Computed values

A surface Ti atom (bonded to 5 O, and to Cl of the adsorbate; 1.6 Å below the adsorbate-free surface's top heavy atom; one of 2 alike) beside intact adsorbed SiHCl3 on TiO$_{2}$(001) (anatase, hydroxylated, terminal OH at 4.7 nm⁻²) (coverage 0.78 × 10¹⁴ cm⁻²) was studied in r²SCAN ΔSCF on r²SCAN+rVV10 geometries (remark: its lab check passed, but had no case like this; the real surface's full reconstruction is left out; less sure for a transition metal in a compound), where its ΔE$_{B}$(Ti 2p3/2) relative to the substrate line equals -0.04 eV, its initial-state contribution to the Ti 2p3/2 core-level shift relative to the substrate peak equals -0.11 eV and its final-state component of the Ti 2p3/2 CLS (referenced to the substrate line) equals 0.07 eV.
Within r²SCAN ΔSCF on r²SCAN+rVV10 geometries, a surface O atom (bonded to Hf, and to Si of the adsorbate; accepting an H bond from O; 0.3 Å below the adsorbate-free surface's top heavy atom) beside the adsorbed product of the step O-H* + SiH(NMe2)3 → O-SiH(NMe2)2* + HNMe2 on hydroxylated (-111) facet of m-HfO$_{2}$ bearing 2.3 terminal and 2.3 bridging OH groups plus 2.3 adsorbed H$_{2}$O per nm² (coverage 0.76 × 10¹⁴ cm⁻²) (remark: its lab check passed, but had no case like this; the product may have lower forms) is found to have an O 1s BE (vs. E$_{vac}$ of the adsorbate-free surface, one-point calibration to experiment) of 535.47 eV, a ΔE$_{B}$(O 1s) relative to the substrate line of 0.73 eV, an initial-state contribution to the O 1s core-level shift relative to the substrate peak of 0.12 eV and a final-state component of the O 1s CLS (referenced to the substrate line) of 0.61 eV.
The reaction Si-N + CH3OH → Si-OCH3 + H-N of one molecule with one Si-N bond in a-Si$_{2}$N$_{2}$O (one representative bond, d(Si–N) = 1.72 Å, forming ∠Si–N–Si = 118° and 128°, attacked Si bound to 4 N, leaving N to 3 Si) was studied in rev-vdW-DF2 on r²SCAN+rVV10 geometries (remark: not checked against measurements; a learned potential made the glass), where its pre-reactive complex energy relative to the separated reactants (free molecule and empty glass) equals 2.73 eV.
atomic hydrogen adsorbed on the Ir(211) surface at a cyclopentadienyl precoverage of 1.6 nm⁻² (1.82 nm² of surface per periodic cell) was studied in optB88-vdW//rev-vdW-DF2 (remark: the same calculation in rev-vdW-DF2 missed its lab check on clean surfaces), where its energy of formation from H$_{2}$(g) equals -0.70 eV.
Within HISS + transition-state theory with r²SCAN prefactors, amorphous indium tin zinc oxide (In:Sn:Zn = 4:1:1 in atomic ratio) with interstitial hydrogen (mean value over the sites) (remark: a learned potential made the glass; not checked against measurements; in r2SCAN it would probably ionise first at some sites; a larger cell would probably lower r2SCAN's barrier at some sites) is found to have a common logarithm of the jump frequency in s⁻¹ for the lowest-barrier H migration step among metal cations, charge state -1, at 100 °C of 2.3, a common logarithm of the jump frequency in s⁻¹ for the lowest-barrier H migration step among metal cations, charge state -1, at 250 °C of 5.4 and a common logarithm of the jump frequency in s⁻¹ for the lowest-barrier H migration step among metal cations, charge state -1, at 400 °C of 7.2.
an excess oxygen atom in a-W$_{39}$Si$_{23}$N$_{38}$ (mean over sampled cells, zero-point vibrations neglected) was studied in r²SCAN (remark: not checked against measurements; a cell of the glass isn't fully settled; the settled glass's own saddles weren't calculated, which makes the barrier unsure; a lower path may have been missed; for H in metallic glasses such barriers are mostly above the measured ones; a learned potential made the glass), where its activation energy for permeation per atom relative to triplet O$_{2}$ gas equals -0.51 eV.
Within HSE, Ca on the Al site adjacent to C on the Al site in α-alumina (charge -1, spin 1/2, about C1 symmetry, nucleus: C with 3 O at 1.34 to 1.43 Å, part of the defect and with the most spin) is found to have an A(¹³C) principal value (smallest in magnitude) of 618 MHz, a principal ¹³C hyperfine coupling constant of intermediate magnitude of 620 MHz, a largest-magnitude principal component of the carbon-13 HFC tensor of 844 MHz and a core spin-polarisation contribution to the ¹³C Fermi contact term of -72.4 MHz.
Within harmonic transition-state theory on rev-vdW-DF2, the reaction TaHCp2* → TaCp2* + H* on N-terminated ε-TaN(10-11) (remark: this method missed its lab check on barriers) is found to have a common logarithm of the rate constant of the back reaction in s⁻¹ per site, at 300 °C and unit coverages of 6.2.
Hf–O bond cleavage by H$_{3}$PO$_{4}$ in the hafnium silicate cluster model HfF$_{3}$-OSi(OH)$_{3}$ in aqueous solution (3 added explicit waters, c(etchant) = 1 mol/L, via initial addition of the new group to the metal) was studied in ωB97M-V/SMD//B3LYP-D4 (remark: this method missed its lab check; the metal has fewer neighbors than in many solids, so may react far more easily than its film; the metal may hold too few waters; ωB97M-V's barriers on metals are below measured ones; forms with a further bridge, which can be much lower, were left out), where its gas-phase electronic contribution to the activation free energy at 25 °C equals 4.7 kJ/mol, its ZPE part of the Gibbs barrier (25 °C) equals 7.1 kJ/mol, its thermal enthalpy contribution to ΔG‡ at 25 °C equals -3.2 kJ/mol and its entropic contribution (−TΔS‡) to the Gibbs free energy of activation at 25 °C equals 8.0 kJ/mol.
the gas-phase dissociative ionization e⁻ + TiCl3(dmp) → TiCl3⁺ + dmp + 2 e⁻ (dmp: 3-dimethylaminopropyl) was studied in PBE0-D3(BJ)//ωB97X-D3(BJ) (remark: not checked against measurements), where its 0 K thermochemical limit for the reaction equals 11.65 eV.
gaseous Ru(cod)(CO) (name: carbonyl(1,5-cyclooctadiene)ruthenium) was studied in binary-encounter-Bethe (BEB) theory on G0W0 levels//ωB97X-D3(BJ) (remark: not checked against measurements), where its total electron-impact ionization cross section Q$_{ion}$(8 eV) equals 0.328 Å², its total electron-impact ionization cross section Q$_{ion}$(10 eV) equals 1.78 Å², its total electron-impact ionization cross section Q$_{ion}$(12 eV) equals 3.70 Å², its total electron-impact ionization cross section Q$_{ion}$(15 eV) equals 7.46 Å², its total electron-impact ionization cross section Q$_{ion}$(20 eV) equals 14.5 Å² and its total electron-impact ionization cross section Q$_{ion}$(30 eV) equals 24.3 Å².
The band of the bend of CH bonded to two C and Hf (the 2nd highest in wavenumber of 6 such; 2 modes per cell) at the reacting site after the step O-H* + HfCp2Me2 → O-Hf(C5H5)2Me* + CH4 on (101)-oriented alpha-cristobalite SiO$_{2}$ with 4.9 Q3 Si-OH surface sites per nm² (cell covering 1.6 square nanometres) was studied in GGA-PBEsol (remark: not checked against measurements; the product may have lower forms), where its I$_{IR}$ per cell (E ⊥ surface) equals 0.5 km/mol.
An As vacancy adjacent to Be on the Ga site in gallium arsenide (total spin moment of 0 μB in the +2 charge state and 1 μB in the +1 charge state) was studied in DD-r²SCAN (remark: one charge is never the lowest (negative U); such barriers missed their lab check, and real ones can be far lower), where its classical barrier to hole trapping by the defect in charge state +1, from configuration-coordinate curves equals 0.00 eV and its Marcus barrier for hole capture in charge state +1 equals 0.00 eV.
Within rev-vdW-DF2, an ordered monolayer of the phosphonic acid C18H39O3P (R-PO(OH)2 → RPO3H* + H*, R = octadecyl, H* on a surface anion) on clean β-Ga$_{2}$O$_{3}$ (010) surface (1.46 molecules per square nanometre, with 1 in the computational cell) (remark: this kind of calculation missed its lab check; such tilts were far too large; protons moved, so the layer isn't quite the equation's product) is found to have an inclination of the molecular tails to the surface normal of 75 deg.
Within transition-state theory on r²SCAN+rVV10, a single Ge adatom on Mo(211) (remark: this method missed its lab check on barriers; the slab's magnetism may be an artefact) is found to have a single-path hopping rate in the second most favorable direction at 25 °C of 1.3e-17 s⁻¹, a single-path hopping rate in the second most favorable direction at 100 °C of 1e-11 s⁻¹, a single-path hopping rate in the second most favorable direction at 250 °C of 5.4e-05 s⁻¹ and a single-path hopping rate in the second most favorable direction at 400 °C of 0.29 s⁻¹.
The reaction Fe* + 3 F* + SiBr4(g) → Fe vacancy + FeF2Br(g) + SiFBr3(g) at a top Fe atom (originally bonded to 5 F) on (01-12) FeF$_{3}$ at the fivefold site (simulation cell with a 1.33 nm² cross-section parallel to the surface) was studied in ωB97M-V//r²SCAN+rVV10 (remark: r2SCAN+rVV10 missed its lab check on which materials etch), where its energy of the overall reaction per atom removed equals 4.00 eV.